According to transition-state theory on ωB97M-V//r2SCAN+rVV10, the reaction O-H* + GeCl4 → O-GeCl3* + HCl on amorphous SiO2 with 4.1 OH per nm² (1.45 nm² cell, gas at 10 Pa) (remark: not checked against measurements; one patch of a glass that a learned potential made; the slab has a lower form) has an Ea,des of the gaseous product at 250 °C (Arrhenius) of 0.24 eV and a common logarithm of k_des in s⁻¹ for the volatile product at 250 °C of 13.0.

According to LAK on r2SCAN geometries, an In atom (bonded to 4 O; 3.61 Å from the defect) at an O vacancy holding one H (charge +1; as H on metal; the missing O was bonded to 2 In and 2 Zn; nearest metals Zn at 2.0 Å, Zn at 2.0 Å, In at 2.1 Å, Zn at 3.2 Å and Ga at 3.3 Å) in amorphous InGaZnO₄ quenched at 270 K/ps (remark: such values missed their lab check, which had only other elements; a learned potential made the glass; includes a lasting rearrangement of the glass) has a nuclear quadrupole interaction constant C_Q(¹¹⁵In) of 149 MHz.